Task: estimate the r2SCAN+rVV10 result for Rb4RhGeCl12 in P4/mmm.
Answer: bulk modulus 19 GPa

Task: estimate the r2SCAN result for intermetallic BaY2In2 in P4/mbm.
Answer: mean Bader charge (Ba) 1.00 e, mean Bader charge (Y) 1.30 e and mean Bader charge (In) -1.80 e

Task: estimate the r2SCAN result for intermetallic CrCoRh2 in Pmmm.
Answer: field gradient Vzz (Cr) -1.79 ×10²¹ V/m², field gradient's asymmetry (Cr) 0.53, quadrupole coupling size (Cr) 6.49 MHz, highest NQR line (Cr) 3.40 MHz, field gradient Vzz (Co) 1.32 ×10²¹ V/m² and field gradient's asymmetry (Co) 0.31

Task: estimate the r2SCAN+rVV10 result for Tl3Pb2CeTe6 in C2/m.
Answer: plasma frequency 1.62 eV, rms Fermi velocity 2.36 ×10⁵ m/s, resistivity times mean free path 47.5 ×10⁻¹⁶ Ω m², lowest plasma frequency 1.29 eV, highest plasma frequency 1.83 eV and resistivity times mean free path along best axis 37.1 ×10⁻¹⁶ Ω m²